DFT results

Calculations on gaseous AlMe2(OH) (name: hydroxodimethylaluminium) with B2GP-PLYP-D3(BJ)//ωB97X-D3(BJ) (remark: not checked against measurements; the ion is at best metastable) yield an adiabatic electron affinity of -0.17 eV and an anion vertical detachment energy of 0.56 eV.
Calculations on the gas-phase ligand-exchange reaction Rh(CH2CHCH2)(CO)2 + AlCl3 → RhCl(CO)2 + Al(CH2CHCH2)Cl2 with ωB97X-D3(BJ) yield a Rh-Cl distance (new bond in the first product) of 2.24 Å, a Rh-Cl Mayer bond order (new bond in the first product) of 0.84, a Hirshfeld charge on the Rh in the first product of 0.27 e, a Al-C distance (new bond in the second product) of 1.94 Å, a Al-C Mayer bond order (new bond in the second product) of 1.52 and a Hirshfeld charge on the Al in the second product of 0.48 e.
Calculations on the elementary step SiN* → N* + Si* on the (100) surface of CoSi terminated by both Co and Si with harmonic transition-state theory on RPBE//rev-vdW-DF2 (remark: the saddle has no imaginary mode on a rigid slab) yield a log10 of the forward rate constant in s⁻¹ (200 °C) of 1.9, a log10 of the forward rate constant in s⁻¹ (300 °C) of 3.8, a log10 of the forward rate constant in s⁻¹ (400 °C) of 5.2 and a log10 of the backward rate constant in s⁻¹ (300 °C, per site at unit coverages) of 7.7.
With HSE06 on r2SCAN+rVV10 geometries, we obtain for a vacuum-separated Hf0.5Zr0.5O2 (010) slab containing 2 cation planes and constructed from the non-centrosymmetric orthorhombic structure (space group Pca2_1) (polar axis: c, ordering: alternate Hf and Zr planes, adsorbate loading per face: 2 H2O per 27 Å²) (remark: this method missed its lab check; sensitive to the arrangement of H; the k-mesh can miss a band edge) an ionisation energy (from the bulk band edge, mean of both faces) of 7.79 eV.
Calculations on the gas-phase reaction In(OiPr)3 + NH3 → In(NH2)(OiPr)2 + iPrOH with transition-state theory on r2SCAN-D4//PBE0-D3(BJ) (remark: not checked against measurements; the saddle lies below the separated products; the reactants first form a complex; the barrier from the reactants' complex may be much higher) yield a log10 of the rate per molecule in s⁻¹ under 100 Pa of the co-reactant (200 °C) of 6.5, a log10 of the rate per molecule in s⁻¹ under 100 Pa of the co-reactant (300 °C) of 6.1 and a log10 of the rate per molecule in s⁻¹ under 100 Pa of the co-reactant (400 °C) of 5.6.
Calculations on single Li atom on free-standing monolayer 1H-MoSe2 with a single Mo vacancy with r2SCAN+rVV10 (remark: this method missed its lab check) yield a binding energy (at its deepest site, against the free atom, positive if bound) of 4.02 eV, an energy relative to bulk Li (at its deepest site) of -2.40 eV and an energy relative to an adatom on the pristine sheet (at its deepest site) of -2.42 eV.
Calculations on an N atom (bonded to 2 C and Mo; N-C 1.46 Å, N-Mo 1.96 Å) of intact adsorbed Mo(NMe2)4 on 0.25 ML O(hcp)/Ru(0001)-(2×2) (adsorbed at a surface density of 0.99 × 10¹⁴ per cm²) with RPBE ΔSCF on r2SCAN+rVV10 geometries (remark: its lab check passed, but had no case like this; partly dissociated, with a bond stretched by over 18%) yield a core-level N 1s binding energy (from the Fermi level, calibrated to one measured line) of 398.15 eV.
Calculations on gaseous RuCpMe (name: (cyclopentadienyl)(methyl)ruthenium) with CCSD(T)//ωB97X-D3(BJ) (remark: not checked against measurements) yield a vertical ionization energy of 7.30 eV, an adiabatic ionization energy of 7.01 eV and a vertical electron affinity of 0.27 eV.
Calculations on an In atom (bonded to 5 O; to 4 O without the defect; 2.53 Å from the defect) at interstitial H (charge -1; as a hydroxyl; nearest metals In at 2.5 Å, In at 2.7 Å, Zn at 2.7 Å, In at 2.8 Å and Ga at 3.0 Å) in amorphous In-Ga-Zn oxide (In:Ga:Zn = 2:1:1) with r²SCAN (remark: not checked against measurements; a learned potential made the glass; metals trap two of the electrons, and in HSE06 such forms are almost never as stable as charge +1; includes a lasting rearrangement of the glass; without the cell's charged background, about 0.2 eV higher per unit of positive charge; with the core hole its sign may differ) yield an initial-state In 1s binding-energy shift (relative to its element's mean in the defect-free film) of 0.31 eV and an initial-state In 1s binding-energy shift (relative to the same atom without the defect) of 0.19 eV.
Calculations on the etch step (*Si)SiHF2 + HCl(g) → *SiH + SiHClF2(g) (HCl breaking the last Si-Si back bond) on H-Si(111) surface with each top Si atom singly terminated (1.15 nm² supercell) with HSE06-D3(BJ)//r2SCAN+rVV10 (remark: r2SCAN+rVV10 missed its lab check on barriers) yield an activation barrier (from the adsorbed state) of 1.50 eV, a transition-state energy (relative to the separated reactants) of 1.27 eV and a reverse barrier (from the adsorbed products) of 2.19 eV.
Calculations on a H interstitial defect (H_i) in ferroelectric orthorhombic HfO2 (most stable configuration of each charge state) with DD-r2SCAN (remark: not checked against measurements) yield a lowest principal value of the elastic dipole (positive if it expands the crystal) (charge -1, Fermi level at the valence band top) of -1.0 eV, a middle principal value of the elastic dipole (positive if it expands the crystal) (charge -1, Fermi level at the valence band top) of 6.7 eV and a highest principal value of the elastic dipole (positive if it expands the crystal) (charge -1, Fermi level at the valence band top) of 9.6 eV.
Calculations on the reaction [C4H7O2]* + HfCp(NMe2)3 → NMe2* + [C4H7O2]Hf(C5H5)(NMe2)2 (HfCp(NMe2)3 = (cyclopentadienyl)tris(dimethylamido)hafnium) at a full inhibitor layer of butanoic acid (bound by nPrCOOH + NH2* → C4H7O2* + NH3; 4.3 per nm²), less one molecule per cell, on amorphous Si3N4 surface with 4.3 NH2 nm⁻² and 4.3 NH nm⁻² (1.16 nm² surface unit cell, gas-phase pressure of 10 Pa) with transition-state theory on r2SCAN+rVV10 (remark: not checked against measurements; a higher saddle may lie on the way; an unconfirmed saddle; its edge-sharing tetrahedra may be unusually reactive; one patch of a glass that a learned potential made; the slab has a lower form; with estimated vibrations) yield a log10 of the prefactor of the reaction from the adsorbed state in s⁻¹ (250 °C) of 11.0.
With HSE06 on r2SCAN geometries, we obtain for a Ga atom (neighbours O at 1.81, 1.81 and 1.97 Å; H at 1.58 Å; nearest metal In at 2.91 Å; 1.58 Å from the defect) at an O vacancy holding one H (charge +1; as H on metal; the missing O was bonded to 1 In, 1 Ga and 1 Zn; nearest metals Ga at 2.0 Å, Zn at 2.0 Å, In at 2.2 Å, In at 3.2 Å and In at 3.3 Å) in amorphous multicomponent oxide with In, Ga and Zn cations in a mole ratio of 4:2:3 (remark: such values missed their lab check; a learned potential made the glass; includes a lasting rearrangement of the glass) a quadrupole coupling C_Q of ⁷¹Ga of 28.0 MHz and a field-gradient asymmetry η of 0.48.
Calculations on the elementary step Al(C2H5)Cl2* + * → AlCl2* + C2H5* on Al-terminated Al3Ta(110) with harmonic transition-state theory on RPBE//rev-vdW-DF2 (remark: the saddle is mainly another motion than the bond's breaking) yield a log10 of the forward rate constant in s⁻¹ (200 °C) of 5.2, a log10 of the forward rate constant in s⁻¹ (300 °C) of 6.4, a log10 of the forward rate constant in s⁻¹ (400 °C) of 7.3, a log10 of the backward rate constant in s⁻¹ (300 °C, per site at unit coverages) of 9.4 and a log10 of the reaction probability per collision from the gas (300 °C) of -2.4.
With rev-vdW-DF2//r2SCAN+rVV10, we obtain for the reaction HfCl4 → HfCl3* + Cl* at a full inhibitor layer of diethyl disulfide (bound by Et2S2 → 2 C2H5S*; 2.7 per nm²), less one molecule per cell, on clean tungsten (110) surface (1.48 nm² surface unit cell) (remark: not checked against measurements; the inhibitors move aside, over an unknown barrier) a reaction energy (from the separated reactants to the adsorbed products) of -2.18 eV.
With RPA+rSE@PBEsol//r2SCAN+rVV10, we obtain for HF/m-ZrO2(-111) (clean surface) (associative (non-dissociative) adsorption at 0.75 nm⁻²) (remark: not checked against measurements; probably bound too strongly, as single excitations are large; at best metastable, as a reacted form is lower in r2SCAN+rVV10) an adsorption energy (negative if bound) of -0.36 eV.